compound & case & method & remark & log₁₀(D₀ / cm² s⁻¹) for charge state +2, 100–400 °C \\
\hline
oxygen vacancy in amorphous indium–gallium oxide (In:Ga atomic ratio 3:1) & structure 5, 180 atoms per cell & HSE06 + transition-state theory with r²SCAN prefactors & a learned potential made the glass; not checked against measurements; corrected for the glass's own relaxation & -1.4 \\